DFT results

* beta-Si3N4 in P63/m, interstitial Ta, charge 0, spin 1/2, about S6 symmetry, nucleus: Si with 4 N at 1.73 to 1.75 Å, 3.48 Å from the atom with the most spin, mean of 6 alike: r2SCAN on HSE06 geometries spin density integrated over the atom's Voronoi cell 0.002 electrons
* α-quartz silica in No. 154, B–Sn complex (B_Si–Sn_Si), charge 0, spin 1/2, about C1 symmetry, nucleus: Si with 4 O at 1.61 to 1.63 Å, 3.86 Å from the atom with the most spin: PBEsol on HSE06 geometries spin density integrated over the atom's Voronoi cell 0.000 electrons
* 4H-SiC in P63mc, F on C's site next to interstitial N, 4H polytype, charge +1, spin 1/2, on the hexagonal site of C, about Cs symmetry, nucleus: Si with 4 C at 1.88 Å, 4.26 Å from the atom with the most spin: PBEsol on HSE06 geometries (remark: a lower, rearranged state exists) spin density integrated over the atom's Voronoi cell 0.019 electrons
* diamond cubic Si in Fd-3m, interstitial N, charge 0, spin 1/2, about Cs symmetry, nucleus: Si with 4 Si at 2.33 to 2.36 Å, 3.72 Å from the atom with the most spin, mean of 2 alike: DD-PBE0 on HSE06 geometries spin density integrated over the atom's Voronoi cell 0.030 electrons